DFT results

Calculations on an O atom (bonded to 1 Ga and 2 Zn; 2.49 Å from the defect) at an O vacancy holding one H (charge +1; as H on metal; the missing O was bonded to 2 Ga and 2 Zn; nearest metals Zn at 1.7 Å, Ga at 1.7 Å, Ga at 2.3 Å, Zn at 2.6 Å and Zn at 3.6 Å) in a-InGaZnO4 with LAK on r2SCAN geometries (remark: such values missed their lab check; a learned potential made the glass) yield a ¹⁷O QCC (C_Q) of 4.08 MHz.